{"compound": "Mg-substituted polar orthorhombic ZrO2 with Mg on 3.12% of cation sites and 1.56% of the O sites vacant to compensate it", "system": "(001) layer under equibiaxial strain of -3%, one Zr31MgO63 special quasi-random cell, domain-wall-free polarization reversal through the tetragonal phase", "method": "r2SCAN", "remark": "not checked against measurements", "polarization switching barrier [meV per formula unit]": 36.0, "energy difference between the reversed and initial states at fixed dopant positions [meV per formula unit]": 11.2, "c-axis spontaneous polarization, half the polarization change on switching [μC/cm2]": 57.7}
{"compound": "polar orthorhombic (Pca21) HfO2 with Gd on 6.25% of the cation sites and compensating vacancies on 1.56% of the O sites", "system": "stress-free, one quasi-random Hf30Gd2O63 cell, uniform polarization reversal through the tetragonal structure", "method": "PBEsol", "remark": "not checked against measurements; the tetragonal structure is distorted", "polarization switching barrier [meV per formula unit]": 64.3, "energy difference between the reversed and initial states at fixed dopant positions [meV per formula unit]": 20.8, "c-axis spontaneous polarization, half the polarization change on switching [μC/cm2]": 49.4}
{"compound": "Zr-doped polar orthorhombic (Pca2_1) HfO2 with Zr on 75% of cation sites, the dopants filling adjacent cation planes normal to the polar phase's c axis in turn", "system": "zero stress, Zr24Hf8O64 supercell, homogeneous polarization switching via the tetragonal phase", "method": "r2SCAN+rVV10", "remark": "not checked against measurements", "polarization switching barrier [meV per formula unit]": 51.1, "energy difference between the reversed and initial states at fixed dopant positions [meV per formula unit]": 0.0, "c-axis spontaneous polarization, half the polarization change on switching [μC/cm2]": 53.7}
{"compound": "polar o-HfO2 with 6.25% of the cations replaced by Ce", "system": "(111) film, equibiaxial strain -1%, one SQS realization (Hf30Ce2O64), lowest unconstrained path found for polarization switching in 32 f.u.", "method": "HSE06 on r2SCAN+rVV10 geometries", "remark": "not checked against measurements", "polarization switching barrier [meV per formula unit]": 44.5}